DFT results

1. LaF3(0001), ligand transfer F* + HCOOH → HCOO* + HF, which hands HCOO to a top La atom (originally bonded to 9 F), 1.33 nm² cell: r2SCAN+rVV10 (remark: the saddle may be that of another motion) O-La separation at the saddle point (bond formed in the reaction) 2.72 Å, H-F separation at the saddle point (bond formed in the reaction) 1.00 Å, hydrogen-oxygen distance in the transition-state geometry, for the bond that breaks 1.46 Å, lower bound on the imaginary-mode wavenumber of the transition state 45 cm^-1